Computed values

LAK on r²SCAN geometries gives an O atom (bonded to 1 In, 1 Ga and 2 Zn; 3.03 Å from the defect) at an O vacancy holding one H (charge -1; as H on metal; the missing O was bonded to 2 In and 2 Ga; nearest metals Ga at 2.1 Å, In at 2.4 Å, Ga at 2.4 Å, In at 2.8 Å and In at 3.2 Å) in non-crystalline InGaZnO4 formed by cooling at 270 kelvin per picosecond (remark: such values missed their lab check; a learned potential made the glass; it may ionize in a larger cell; metals trap two of the electrons, and in HSE06 such forms are almost never as stable as charge +1; includes a lasting rearrangement of the glass) a ¹⁷O C_Q of 1.57 MHz.